Computed values

At the DFT-r2SCAN level, tetragonal Pt9ZnGa2 [P4/mmm] shows a calculated electronic band gap E_g with SOC included of 0.00 eV.

At the DFT-r2SCAN level, tetragonal Ho9CSb5O4 [P4/n] (remark: 4f levels left out) shows a calculated electronic band gap E_g with SOC included of 0.00 eV.

At the DFT-r2SCAN level, hexagonal UCoGa [P-62m] shows a calculated electronic band gap E_g with SOC included of 0.00 eV. In experiments on it, the band gap is 0 eV (ZrNiAl type, a metal, no gap).

According to DFT-HSE06, BaMgHgBi2 [P3m1] has a calculated electronic band gap E_g with SOC included of 0.00 eV.

At the DFT-r2SCAN level, tetragonal Pd3PtCu12 [P4/mmm] shows a calculated electronic band gap E_g with SOC included of 0.00 eV.

According to DFT-r2SCAN, monoclinic YCu2As2O4Te2 [C2/m] has a calculated electronic band gap E_g with SOC included of 0.00 eV.

At the DFT-HSE06 level, trigonal Sr3Cu2Zn2Bi4 [P-3m1] shows a calculated electronic band gap E_g with SOC included of 0.00 eV.

According to DFT-r2SCAN, orthorhombic HfRuAl [Cmcm] has a calculated electronic band gap E_g with SOC included of 0.00 eV.

At the DFT-r2SCAN level, ScRh2Sb [I4/mmm] shows a calculated electronic band gap E_g with SOC included of 0.00 eV.

At the DFT-r2SCAN level, Hf3SiC2 [P63/mmc] shows a calculated electronic band gap E_g with SOC included of 0.00 eV.

At the DFT-r2SCAN level, hexagonal Sc5Te3 [P63/mcm] shows a calculated electronic band gap E_g with SOC included of 0.00 eV.

According to DFT-HSE06, monoclinic Pt2Bi3Sb [P21] has a calculated electronic band gap E_g with SOC included of 0.00 eV.

At the DFT-r2SCAN level, HfZrTiNiPd3As4 [Pm] shows a calculated electronic band gap E_g with SOC included of 0.00 eV.

At the DFT-HSE06 level, tetragonal Sr4SbAs [P4/mmm] shows a calculated electronic band gap E_g with SOC included of 0.00 eV.

According to r2SCAN+rVV10, triclinic VTeSe [P-1] has a calculated electronic band gap E_g with SOC included of 0.00 eV.

According to DFT-r2SCAN, Ti3W [Cmcm] has a calculated electronic band gap E_g with SOC included of 0.00 eV.

According to DFT-r2SCAN, monoclinic Pt11Ga5 [P2/m] has a calculated electronic band gap E_g with SOC included of 0.00 eV.

According to DFT-HSE06, hexagonal Y2TeSe [P63/mmc] has a calculated electronic band gap E_g with SOC included of 0.00 eV.

According to DFT-HSE06, orthorhombic BiSb2Se4 [Cmcm] has a calculated electronic band gap E_g with SOC included of 0.00 eV.

According to DFT-HSE06, monoclinic Sc3BiSb2 [C2/c] has a calculated electronic band gap E_g with SOC included of 0.00 eV.

At the DFT-r2SCAN level, monoclinic Hf4CS5 [C2/m] shows a calculated electronic band gap E_g with SOC included of 0.00 eV.

At the DFT-r2SCAN level, monoclinic Ta2V4Ga3N3 [C2/c] shows a calculated electronic band gap E_g with SOC included of 0.00 eV.

At the DFT-r2SCAN level, cubic ScRhIr6 [Fm-3m] shows a calculated electronic band gap E_g with SOC included of 0.00 eV.

At the DFT-r2SCAN level, rhombohedral Ba2Pd5Au12 [R-3m] shows a calculated electronic band gap E_g with SOC included of 0.00 eV.

At the DFT-r2SCAN level, tetragonal AgAu5Si [P4/mmm] shows a calculated electronic band gap E_g with SOC included of 0.00 eV.

According to DFT-r2SCAN, orthorhombic Ni4GeSb [Cmcm] has a calculated electronic band gap E_g with SOC included of 0.00 eV.

At the DFT-r2SCAN level, hexagonal Zr3Pt2AuZn3 [P-62m] shows a calculated electronic band gap E_g with SOC included of 0.00 eV.

At the DFT-r2SCAN level, LiSmSn2 [Cmcm] (remark: 4f levels left out) shows a calculated electronic band gap E_g with SOC included of 0.00 eV.

At the DFT-HSE06 level, orthorhombic Y5BiSb4 [Immm] shows a calculated electronic band gap E_g with SOC included of 0.00 eV.

According to DFT-r2SCAN, hexagonal Mn3Sn2Ge [P6/mmm] has a calculated electronic band gap E_g with SOC included of 0.00 eV.

At the DFT-HSE06 level, tetragonal HfTe4 [P4/mcc] shows a calculated electronic band gap E_g with SOC included of 0.00 eV.

At the DFT-r2SCAN level, La2Pt6AlGe [C2/m] shows a calculated electronic band gap E_g with SOC included of 0.00 eV.